Simulation summary

GaHgRe2 (P4/mmm) was studied in DFT (r2SCAN), where its computed energy gap equals 0.00 eV.